Computed values

[DFT (PBE)] ScYAl2N4 in Pm: conduction-band effective mass = 0.28 m_0
[rVV10] AsB₂Ga₂N₃ in Pmm2, at 3 GPa: conduction-band effective mass = 0.24 m_0
[DFT (PBEsol)] SnGe3Si2N8 in C2: conduction-band effective mass = 0.28 m_0
[DFT (PBEsol)] Si5GeN8 in Pm: conduction-band effective mass = 0.47 m_0
[WC] Cs₂Ga₂O₃S in R3̄m: conduction-band effective mass = 0.22 m_0
[SCAN] MgS₃ in P4̄2₁m: conduction-band effective mass = 0.41 m_0
[DFT (PBE)] O₉Pb₃SnTi₂ in P4mm: conduction-band effective mass = 0.78 m_0
[WC] MgZn3O4 in P3m1, +1.6% biaxial strain in the (0001) plane, other dimensions held: conduction-band effective mass = 0.19 m_0
[DFT (PBEsol)] SnSi3O8 in C2/m: conduction-band effective mass = 0.37 m_0
[DFT (PBEsol)] C₂K₂Pt in P3̄m1: conduction-band effective mass = 0.26 m_0
[DFT (PBEsol)] AsNa₃Se₄ in P4̄2₁c, +0.75% biaxial strain in the (001) plane: conduction-band effective mass = 0.44 m_0
[GLLB-SC] Li₂Se₄SnZn in I4̄, +2% biaxial strain in the (001) plane, other dimensions held: conduction-band effective mass = 0.32 m_0
[LAK] zinc metastannate in C2/m: conduction-band effective mass = 0.23 m_0
[DFT (r2SCAN)] Al₄CdO₇ in C2/c, +2.4% uniaxial strain along [100]: conduction-band effective mass = 0.42 m_0
[revPBE] GaN₄Sc₂Y in I4/mmm: conduction-band effective mass = 0.33 m_0
[rev-vdW-DF2] chalcopyrite silver aluminum telluride, -0.8% biaxial strain in the (001) plane: conduction-band effective mass = 0.10 m_0